Calculations on the aqueous equilibrium [Y(C2H6O7P2)(H2O)6]⁺ ⇌ [Y(C2H5O7P2)(H2O)6] + H⁺ (ligand, in any protonation state: 1-hydroxyethane-1,1-diphosphonate) with r2SCAN-D4/SMD//B3LYP-D4 with 12 explicit outer waters (remark: the same calculation in ωB97M-V/SMD missed its lab check; the method's mean absolute error on like measurements is 2.6 log units) yield a −log₁₀ K_a (T = 25 °C) of 3.2.

With ωB97M-V/SMD//B3LYP-D4 with 12 explicit outer waters, we obtain for H⁺ release from aqueous [Co(C6H6O7)(H2O)3]⁺ to form dissolved [Co(C6H5O7)(H2O)3] (ligand, in any protonation state: citrate) (remark: this method missed its lab check; the method's mean absolute error on like measurements is 1.6 log units; a species may have a lower form) a −log₁₀ K_a (T = 25 °C) of 0.1 and a standard free energy of reaction (ΔG°_r, 25 °C) of 0.5 kJ/mol.

With DLPNO-CCSD(T)/CBS//B3LYP-D4 plus ωB97M-V/SMD solvation with no outer waters and a literature proton hydration energy, we obtain for the acid ionization [MoO2(C2HO4)2(H2O)](aq) ⇌ H⁺(aq) + [MoO2(C2H2O4)(C2O4)(OH)]⁻(aq) (ligand, in any protonation state: oxalate) (remark: the same calculation in ωB97M-V/SMD missed its lab check; the method's mean absolute error on like measurements is 4.4 log units) a −log₁₀ K_a (T = 25 °C) of -4.8.

Calculations on the acid dissociation [Bi(C2HO4)(H2O)6]²⁺ ⇌ [Bi(C2O4)(H2O)6]⁺ + H⁺ in water (ligand, in any protonation state: oxalate) with PBE0-D3(BJ)/SMD//B3LYP-D4 with 12 explicit outer waters (remark: the same calculation in ωB97M-V/SMD missed its lab check; the method's mean absolute error on like measurements is 2.2 log units) yield a −log₁₀ K_a (T = 25 °C) of -4.5.

Calculations on H⁺ release from aqueous [Ca(C2H7O7P2)(H2O)5]⁺ to form dissolved [Ca(C2H6O7P2)(H2O)5] (ligand, in any protonation state: 1-hydroxyethane-1,1-diphosphonate) with PBE0-D3(BJ)/SMD//B3LYP-D4 with 12 explicit outer waters (remark: the same calculation in ωB97M-V/SMD missed its lab check; the method's mean absolute error on like measurements is 2.2 log units) yield a −log₁₀ K_a (T = 25 °C) of 0.4.

Calculations on H⁺ release from [Bi(HSO4)(H2O)7]²⁺ yielding [Bi(SO4)(H2O)6]⁺ + H2O in water (ligand, in any protonation state: sulfate) with PBE0-D3(BJ)/SMD//B3LYP-D4 with 12 explicit outer waters (remark: the same calculation in ωB97M-V/SMD missed its lab check; the method's mean absolute error on like measurements is 2.2 log units) yield a −log₁₀ K_a (T = 25 °C) of -6.9.

With LC-ωPBE-D3(BJ)/SMD//B3LYP-D4 with no outer waters and a literature proton hydration energy, we obtain for the acid ionization [Au(C2HO4)(H2O)](aq) ⇌ H⁺(aq) + [Au(C2O4)(H2O)]⁻(aq) (ligand, in any protonation state: oxalate) (remark: the same calculation in ωB97M-V/SMD missed its lab check; the method's mean absolute error on like measurements is 4.1 log units) a −log₁₀ K_a (T = 25 °C) of 5.0.

Calculations on the acid ionization [Fe(C2O4)(H2O)4](aq) ⇌ H⁺(aq) + [Fe(C2O4)(OH)(H2O)3]⁻(aq) (ligand, in any protonation state: oxalate) with r2SCAN-D4/SMD//B3LYP-D4 with no outer waters and a literature proton hydration energy (remark: the same calculation in ωB97M-V/SMD missed its lab check; the method's mean absolute error on like measurements is 4.0 log units) yield a −log₁₀ K_a (T = 25 °C) of 10.2.

Calculations on the formation of [FeCl3(OH)(H2O)]⁻ from aqueous [FeCl3(H2O)3] with release of H2O and H⁺ with ωB97M-V/SMD//B3LYP-D4 with no outer waters and a literature proton hydration energy (remark: this method missed its lab check; the method's mean absolute error on like measurements is 4.1 log units) yield a −log₁₀ K_a (T = 25 °C) of 0.7 and a standard free energy of reaction (ΔG°_r, 25 °C) of 3.9 kJ/mol.

With ωB97M-V/SMD//B3LYP-D4 with 12 explicit outer waters plus a DLPNO-CCSD(T) correction found without them, we obtain for the aqueous equilibrium [Pd(C3H2O4)(H2O)2] ⇌ [Pd(C3H2O4)(OH)(H2O)]⁻ + H⁺ (ligand, in any protonation state: malonate) (remark: the same calculation in ωB97M-V/SMD missed its lab check; the method's mean absolute error on like measurements is 1.9 log units) a −log₁₀ K_a (T = 25 °C) of 6.5.

Calculations on the aqueous equilibrium [Sr(C2H5O7P2)(H2O)7]⁻ ⇌ [Sr(C2H4O7P2)(H2O)5]²⁻ + 2 H2O + H⁺ (ligand, in any protonation state: 1-hydroxyethane-1,1-diphosphonate) with LC-ωPBE-D3(BJ)/SMD//B3LYP-D4 with no outer waters and a literature proton hydration energy (remark: the same calculation in ωB97M-V/SMD missed its lab check; the method's mean absolute error on like measurements is 4.1 log units) yield a −log₁₀ K_a (T = 25 °C) of 11.8.

With ωB97M-V/SMD//B3LYP-D4 with no outer waters and a literature proton hydration energy, we obtain for the aqueous equilibrium [Ru(HSO4)(H2O)5]⁺ ⇌ [Ru(SO4)(H2O)5] + H⁺ (ligand, in any protonation state: sulfate) (remark: this method missed its lab check; the method's mean absolute error on like measurements is 4.1 log units; a structure keeps a stray imaginary mode) a −log₁₀ K_a (T = 25 °C) of -4.5 and a standard free energy of reaction (ΔG°_r, 25 °C) of -25.8 kJ/mol.

Calculations on the aqueous equilibrium [Sr(C6H6O7)(H2O)6] ⇌ [Sr(C6H5O7)(H2O)5]⁻ + H2O + H⁺ (ligand, in any protonation state: citrate) with r2SCAN-D4/SMD//B3LYP-D4 with 12 explicit outer waters (remark: the same calculation in ωB97M-V/SMD missed its lab check; the method's mean absolute error on like measurements is 2.6 log units) yield a −log₁₀ K_a (T = 25 °C) of 1.3.

With r2SCAN-D4/SMD//B3LYP-D4 with no outer waters and a literature proton hydration energy, we obtain for the aqueous equilibrium [Hg(C3H3O4)(H2O)4]⁺ ⇌ [Hg(C3H3O4)(OH)(H2O)2] + H2O + H⁺ (ligand, in any protonation state: malonate) (remark: the same calculation in ωB97M-V/SMD missed its lab check; the method's mean absolute error on like measurements is 4.0 log units) a −log₁₀ K_a (T = 25 °C) of -2.2.

Calculations on the reaction of [Mn(C6H6O7)(H2O)3] with H2O in water to give [Mn(C6H5O7)(H2O)4]⁻ and H⁺ (ligand, in any protonation state: citrate) with ωB97M-V/SMD//B3LYP-D4 with 12 explicit outer waters (remark: this method missed its lab check; the method's mean absolute error on like measurements is 1.6 log units) yield a −log₁₀ K_a (T = 25 °C) of 2.6 and a standard free energy of reaction (ΔG°_r, 25 °C) of 14.8 kJ/mol.

Calculations on the aqueous equilibrium [Co(C2H6O7P2)(H2O)4]⁺ ⇌ [Co(C2H5O7P2)(H2O)3] + H2O + H⁺ (ligand, in any protonation state: 1-hydroxyethane-1,1-diphosphonate) with ωB97M-V/C-PCM//B3LYP-D4 with no outer waters and a literature proton hydration energy (remark: the same calculation in ωB97M-V/SMD missed its lab check; a ligand is largely a radical, so the oxidation state is only formal) yield a −log₁₀ K_a (T = 25 °C) of -7.4.